First-principles data

Task: estimate the LAK on r²SCAN geometries result for a Ga atom (bonded to 5 O; 3.71 Å from the defect) at an O vacancy (charge +2; the missing O was bonded to 1 Ga and 3 Zn; nearest metals Ga at 2.3 Å, Zn at 2.6 Å, Zn at 3.1 Å, Zn at 3.5 Å and Ga at 3.6 Å) in InGaZnO₄ (amorphous, low density, 5.53 g/cm³) (remark: such values missed their lab check; a learned potential made the glass).
Answer: ⁷¹Ga quadrupole coupling C_Q (eQV_zz/h) -11.2 MHz

Task: estimate the DD-r²SCAN result for manganese on a lattice site (Mn_Si) in c-Si (N↑ − N↓ equivalent to 3 μB at q = 0 and 4 μB at q = -1) (remark: may be a broken-symmetry spin state).
Answer: trap level Et − Ev (0/−1) 0.64 eV and trap depth Ec − Et (0/−1) 0.51 eV
Experiment gives Si (Fd-3m) a defect level below the conduction band of 0.43 eV (for Mn, acceptor, substitutional Mn).

Q: What does harmonic transition-state theory on r²SCAN+rVV10//rev-vdW-DF2 give for the reaction MoCl* → Mo* + Cl* on Mo(321) precovered with 7.2 Cl per nm² (1.11 nm² cell) (remark: the same calculation in rev-vdW-DF2 missed its lab check on clean surfaces' barriers; the layer rearranges into a higher form than its reference, and a lower one may exist; an adsorbed state may be short-lived; the barrier may be far too high, as the path may not begin at the reactant's lowest pose; the saddle has no imaginary mode on a rigid slab; may be too fast, as any rise to the separated fragments isn't counted)?
A: The base-10 logarithm of the forward reaction rate constant in s⁻¹ at 200 °C is 1.3, the base-10 logarithm of the forward reaction rate constant in s⁻¹ at 300 °C is 3.3 and the base-10 logarithm of the forward reaction rate constant in s⁻¹ at 400 °C is 4.7.

Task: estimate the r²SCAN+rVV10 result for the reaction O-H* + Ru(tmm)(CO)3 → O-Ru(CO)3(tmm·H)* (Ru(tmm)(CO)3 = tricarbonyl(trimethylenemethane)ruthenium) at a full inhibitor layer of trimethoxy(phenyl)silane (bound by SiPh(OMe)3 + H* → SiC8H11O2* + CH4O; 2.1 per nm²), less one molecule per cell, on amorphous SiO₂ film surface with an areal OH density of 4.1/nm² (1.45 nm² supercell) (remark: not checked against measurements; from a constrained structure, not a true saddle; one patch of a glass that a learned potential made; the reference layer relaxed to a lower form; the slab has a lower form).
Answer: ETS relative to the separated reactants 0.88 eV, barrier height measured from the adsorbed state 1.66 eV and TS energy on the inhibited surface relative to that on the uninhibited surface, each at its best site 0.71 eV